Simulation summary

Sb incorporated on the In sublattice in Bi2Te3-type In2Te3 (R-3m, no. 166) (1 in 14) was studied in MS-B86bl (remark: doubtful: it includes the strain energy of another functional's geometry), where its substitution energy equals -0.10 eV.

Within r²SCAN+SOC, As substituting for Ge in Mg4Ir2GeSi (P-6m2) (1 in 4) is found to have a DOS within ~0.4 eV of EF of 0.239 states/eV per atom.

The (110) surface of Ca3Mg4La (P4/mmm) (13.8 Å film) was studied in MS0 (remark: doubtful: it includes the strain energy of another functional's geometry), where its surface energy per unit area equals 0.64 J m-2.

Within PBEsol, a neutral N-on-C antisite in Ti4HfC2N3 (C2/m, no. 12) (30-atom cell, from the pure elements) is found to have a formation energy E_f of -1.81 eV.

Pd incorporated on the Ru sublattice (site 2 of 3) in Al6NiRu5 (P4/mmm, no. 123) (1 in 20) was studied in HSE06, where its DOS within ~0.4 eV of EF equals 0.420 states/eV per atom.

Within PET-OMat-S (machine-learned potential), Ga3CuEu(100) surface (I4mm, no. 107) (4.2 Å film) (remark: not the ground state) is found to have a surface energy per unit area of 0.85 J m-2.

Y4SeS2(10-11) surface (R-3m, no. 166) (13.3 Å film) was studied in r²SCAN+D3(BJ), where its theoretical band-gap energy equals 0.00 eV.

Zr8ZnN4 (P-1) was studied in r²SCAN+SOC, where its DOS within ~0.4 eV of EF equals 0.540 states/eV per atom.

Within PET-MAD-S 1.6 (machine-learned potential), Sn5GaPt4Y4 (P1, no. 1) is found to have a Voigt–Reuss–Hill shear modulus of 39.37 GPa, a Young's modulus (Voigt–Reuss–Hill average) of 104.1 GPa, a maximum zone-centre vibrational frequency of the computational cell of 185.2 cm-1, an energy relative to the composition-weighted average of Y2Pt2Ga3 and Y2Pt2Sn3 in their C2/m forms of 0.992 meV per atom, a Poisson's ratio (Voigt–Reuss–Hill average) of 0.322 and a polycrystalline longitudinal elastic wave velocity vl of 3.915 km s⁻¹.

AuNiPd2(110) surface (P4/mmm, no. 123) (7.9 Å film) was studied in HSE06, where its theoretical band-gap energy equals 0.00 eV.

Ta incorporated on the Sc sublattice in MoSc2Si2 (P4/mbm, no. 127) (1 in 12) was studied in OFR2, where its DOS within ~0.4 eV of EF equals 0.571 states/eV per atom.

Cd2MgSe2Te(11-20) surface (P3m1, no. 156) (8.7 Å film) was studied in PBEsol, where its electron affinity equals 4.01 eV.

Te substituting for Se (6-fold site) in rhombohedral Bi2Se3 (R-3m) (1 in 21) was studied in PET-OMat-S+D3(BJ) (machine-learned potential), where its substitution energy equals 0.53 eV.

Within HSE06, Ag3AuY2(110) surface (P4mm, no. 99) (5.2 Å film) (remark: doubtful: it includes the strain energy of another functional's geometry) is found to have a surface energy per unit area of 0.97 J m-2.

Within MACE-MPA-0+D3(BJ) (machine-learned potential), the (010) surface of La2ZnPtO6 (P21/c) (8.6 Å film) is found to have a surface energy per unit area of 1.48 J m-2.

K incorporated on the Rb sublattice in AlRbCs2Cl6 (Fm-3m, no. 225) (1 in 4) was studied in revPBE0, where its theoretical largest energy gap near the Fermi level equals 6.710 eV and its theoretical E_LUMO − E_HOMO equals 6.710 eV.

Neutral interstitial B in AlGa2B3As6 (Cm, no. 8) (48-atom cell) was studied in optPBE-vdW (remark: doubtful: the moment doesn't fit the electron count, so bands are partly filled on this k-mesh), where its net spin magnetization integrated over the cell equals 0.682 μB and its largest on-site spin moment equals 0.172 μB.

Within WC, In6Mg2Sr(100) surface (Immm, no. 71) (8.9 Å film) (remark: doubtful: it includes the strain energy of another functional's geometry) is found to have a surface energy per unit area of 0.72 J m-2.

Ag3Au2La3(10-10) surface (P-62m, no. 189) (12.9 Å film) was studied in HSE06, where its theoretical band-gap energy equals 0.00 eV.

Within SOGGA, Co3MoNb3 (P6mm, no. 183) is found to have a DOS within ~0.4 eV of EF of 0.998 states/eV per atom.

ZnIrLa(010) surface (Pnma, no. 62) (8.3 Å film) was studied in optB88-vdW, where its DOS within ~0.2 eV of EF equals 0.423 states/eV per atom.

Within HSE06, SnMgCs2Te4(100) surface (I-42m, no. 121) (4.5 Å film) is found to have an electron affinity of 3.25 eV.

Sn incorporated on the As sublattice (site 5 of 5) in Al5GaAs5Sb (Pm, no. 6) (1 in 20) was studied in r²SCAN+D3(BJ), where its substitution energy equals 2.53 eV.

Within r2SCAN, CdMn3Ge2 (P6/mmm, no. 191) is found to have an a-axis length of 5.651 Å, a length of lattice vector c of 3.786 Å, a density ρ of 6.701 g/cm^3, an average nearest-neighbour interatomic distance of 2.553 Å and a Mn–neighbour distance averaged over the 10 closest atoms of 2.695 Å.